Simulation summary

Calculations on a free-standing 1.24 nm thick (111) film of Cu in Fm-3m (6 atomic layers, with 9 N atoms/nm² adsorbed in an ordered layer on the top face, 300 K, current along [1-21]) with PBEsol on rescaled r2SCAN geometries (remark: not checked against measurements) yield a Sharvin conductance per unit width of 14.0 G₀/nm, a ballistic conductance per unit area of 0.880 ×10¹⁵ S/m², a ratio of ballistic conductance per cross-sectional area to that of the bulk of 0.774, a bulk-normalized conductivity (CRTA, same τ as bulk) of 0.487 and a G_bal/G_bal,clean along the same crystal direction of 0.774.

Calculations on AlMe3 adsorbed on fluorinated bixbyite In2O3(111), with 10.1 F per nm² (coverage 0.56 × 10¹⁴ cm⁻², molecular state) with rev-vdW-DF2//r2SCAN+rVV10 (remark: not checked against measurements; partly dissociated, with a bond stretched by over 18%; one of several forms of this termination; counts from the monomer, though the vapour can be largely dimers; at best metastable, as a reacted form is lower in r2SCAN+rVV10) yield an E_ads (negative for stable adsorption) of -1.98 eV.

Calculations on an O atom (bonded to 2 Ga and 1 Zn; 2.96 Å from the defect) at an O vacancy (charge 0; the missing O was bonded to 2 Ga and 2 Zn; nearest metals Ga at 1.5 Å, Ga at 1.6 Å, Zn at 2.5 Å, Zn at 3.3 Å and Zn at 3.6 Å) in amorphous InGaZnO4 of low density (5.24 g/cm³) with DFT (r2SCAN) (remark: such values missed their lab check; a learned potential made the glass) yield a ¹⁷O quadrupole coupling C_Q (eQV_zz/h) of 5.25 MHz and an electric field gradient asymmetry parameter of 0.57.

With HSE06 on r2SCAN geometries, we obtain for an In atom (bonded to 5 O at 2.01 to 2.32 Å) in amorphous 2:3:1 indium-gallium-zinc oxide (quenched structure 1, no defects) (remark: such values missed their lab check, which had only other elements; a learned potential made the glass) a quadrupole coupling constant C_Q of ¹¹⁵In of -237 MHz.